GGA-PBEsol run on Zn4SeS2Te (Cm, No. 8) finished: enthalpy of formation = -0.63 eV atom⁻¹
MACE-MPA-0 (machine-learned potential) run on WTi5N3 (P3m1, No. 156) finished: enthalpy of formation = -1.12 eV atom⁻¹
LDA run on Hf4GaPbAs6 (I-42m, No. 121) finished: enthalpy of formation = -0.63 eV atom⁻¹
PET-OMat-S (machine-learned potential) run on TlBiS2 (R3m, No. 160) finished: enthalpy of formation = -0.41 eV atom⁻¹